First-principles data

When phosphorene monolayer on a Nb(110) electrode is calculated with r2SCAN+rVV10 (remark: the sheet didn't stay whole), the Wad (unrelaxed) is 5.085 J m-2, the interface distance d is 1.761 Å, the WF of the contact is 4.738 eV and the change in vacuum level upon adsorption of the 2D material is -0.892 eV.
When HfS₂ monolayer on a Bi(0001) electrode is calculated with r2SCAN+rVV10, the Wad (unrelaxed) is 0.295 J m-2, the interface distance d is 3.158 Å, the WF of the contact is 4.220 eV and the change in vacuum level upon adsorption of the 2D material is 0.857 eV.
When BiOCl monolayer on a RhTe₂ electrode is calculated with r2SCAN+rVV10, the Wad (unrelaxed) is 0.231 J m-2, the interface distance d is 3.346 Å, the WF of the contact is 5.174 eV and the change in vacuum level upon adsorption of the 2D material is -0.076 eV.
When PdSe₂ monolayer on an AuIn₂(111) electrode is calculated with r2SCAN+rVV10 (remark: the sheet didn't stay whole), the Wad (unrelaxed) is 0.675 J m-2, the interface distance d is 2.241 Å, the WF of the contact is 4.211 eV and the change in vacuum level upon adsorption of the 2D material is 0.485 eV.
When MoTe₂ monolayer on a Ti₃C₂Cl₂ electrode is calculated with r2SCAN+rVV10, the Wad (unrelaxed) is 0.263 J m-2, the interface distance d is 3.633 Å, the WF of the contact is 4.512 eV and the change in vacuum level upon adsorption of the 2D material is 0.077 eV.
When SnS monolayer on a TiS₂ electrode is calculated with r2SCAN+rVV10, the Wad (unrelaxed) is 0.406 J m-2, the interface distance d is 2.956 Å, the WF of the contact is 5.918 eV and the change in vacuum level upon adsorption of the 2D material is -0.949 eV.
We ran r2SCAN+rVV10 on α-In₂Se₃ monolayer (octahedral In down) on a Mo(110) electrode (remark: the sheet didn't stay whole) and found that its Wad (unrelaxed) is 5.022 J m-2, its interface distance d is 1.957 Å, its WF of the contact is 4.674 eV and its change in vacuum level upon adsorption of the 2D material is -0.285 eV.
When h-BN monolayer on a Pb(110) electrode is calculated with r2SCAN+rVV10, the Wad (unrelaxed) is 0.251 J m-2, the interface distance d is 3.507 Å, the WF of the contact is 3.775 eV and the change in vacuum level upon adsorption of the 2D material is -0.345 eV.
When WSSe monolayer (Se side down) on a Mo(110) electrode is calculated with r2SCAN+rVV10, the Wad (unrelaxed) is 1.379 J m-2, the interface distance d is 2.532 Å, the WF of the contact is 4.677 eV and the change in vacuum level upon adsorption of the 2D material is 0.169 eV.
We ran r2SCAN+rVV10 on ZrS₂ monolayer on a Tl(10-10) electrode and found that its Wad (unrelaxed) is 0.572 J m-2, its interface distance d is 2.71 Å, its WF of the contact is 3.689 eV and its change in vacuum level upon adsorption of the 2D material is 1.557 eV.
When ZrSe₃ monolayer on a V(110) electrode is calculated with r2SCAN+rVV10 (remark: the sheet didn't stay whole), the Wad (unrelaxed) is 4.930 J m-2, the interface distance d is 1.942 Å, the WF of the contact is 4.931 eV and the change in vacuum level upon adsorption of the 2D material is 0.411 eV.